Simulation summary

Task: estimate the the study of a defect (r2SCAN, against HSE06's band edges) result for a Ti-for-Cu substitution in Cu2HgGeSeS3 [Cm].
Answer: defect's formation energy in mid-gap, under the growth that favours it 1.69 eV